## Lu4B2O9 (P21/c, no. 14)
HSE06 results
ΔEf: -3.34 eV per atom

## LiPd2Cu (Fm-3m, no. 225)
PBE results
ΔEf: -0.29 eV per atom

## CsCrI3 (Pnnm, no. 58)
r²SCAN+rVV10 results
ΔEf: -1.09 eV per atom

## LiCo6P4 (P-6m2, no. 187)
r2SCAN results
ΔEf: -0.56 eV per atom